First-principles data

[SCAN] BaSrCa2Sb2O (I4mm) (remark: doubtful: it includes the strain energy of another functional's geometry): ΔH_f = -1.85 eV per atom
[PET-OMat-S (machine-learned potential)] LaTlSeTe (R3m): elastic modulus C44 = 18.01 GPa, polycrystalline Poisson's ratio ν (Hill average) = 0.266, longitudinal sound velocity v_l (polycrystalline) = 2.785 km s⁻¹, v_t (polycrystal) = 1.574 km s⁻¹, Θ_D (elastic) = 158.4 K
[PET-OMat-S (machine-learned potential)] Au8Cu2Mn (C2/m, monoclinic): volume per atom = 16.6 Å³/atom
[LDA+SOC] GeSi7 (R-3m, rhombohedral): theoretical band gap = 0.00 eV
[r2SCAN] CsIrS2 (P63/mmc, hexagonal): ΔH_f = -0.83 eV per atom
[v2-sregTM] TcF6 (technetium hexafluoride) (R-3, rhombohedral), 4 GPa: average DOS within approximately ±0.2 eV of the Fermi level = 1.490 states/eV per atom
[PET-OMat-S (machine-learned potential)] NbMo3 (P21/m): volume per atom = 16.7 Å³/atom
[r2SCAN] Fe2Pd7 (P-31m, trigonal), in the unit cell of Fe2Ni7: average DOS within approximately ±0.2 eV of the Fermi level = 0.532 states/eV per atom, spin polarisation near the Fermi level = -54.64 %, largest single-site spin moment (m_max) = 3.117 Bohr magnetons
[LDA] Sc4AsSe4 (C2/m): volume per atom = 21.0 Å³/atom
[PBEsol] Ag2InSbSe4 (Cmme, orthorhombic): average DOS within approximately ±0.4 eV of the Fermi level = 0.276 states/eV per atom, relative energy vs. I-4m2 ordering = 1.838 meV/atom
[MACE-MPA-0 (machine-learned potential)] IrCoCu2Al6 (P3m1), +2.25% shear strain between [0001] and [1-100]: strain energy = 1.712 meV/atom, shear stress component = 1.641 GPa
[LDA] Cs2F6NaZn (Fm-3m, cubic) (remark: doubtful: the average over energy may be far from the value at the Fermi level itself, and can even change the other way): average DOS within approximately ±0.2 eV of the Fermi level = 0.960 states/eV per atom
[r²SCAN-L] PbS (lead sulphide) (P63mc, hexagonal), under biaxial strain of +2% in the (0001) plane, other dimensions fixed: theoretical smallest valence-to-conduction band gap at the same k-point = 0.551 eV; vs experimental value: unstrained PbS (rocksalt, Fm-3m): smallest direct gap = 0.41 eV (300 K, direct)
[RPA@r²SCAN] Sr2GeO4 (strontium orthogermanate) (I4/mmm, tetragonal): ΔH_f = -2.73 eV per atom
[PBEsol] CdZrSi2O7 (C2), -4.5% uniaxial strain along [100]: electron band mass = 0.53 mₑ
[r2SCAN] BiC2Pb3Y8 (Amm2, orthorhombic), ε_biax = +1.6% in the (001) plane: unit-cell parameter a = 6.932 Å, b lattice parameter = 6.932 Å, cell parameter along the c axis = 15.90 Å, volumetric mass density = 6.807 g/cm^3, ⟨d_NN⟩ = 2.675 Å, shortest Bi–neighbor distance in the first coordination shell = 3.211 Å